Computed values

BaSrLuBiO$_{6}$ (space group F$\bar{4}$3m) by r2SCAN+D3(BJ) (remark: doubtful: the cell and its end members may not have kept one structure) -> ΔH$_{mix}$ relative to Ba$_{2}$LuBiO$_{6}$ (Fm$\bar{3}$m) and Sr$_{2}$LuBiO$_{6}$ (Fm$\bar{3}$m) 2.765 meV/atom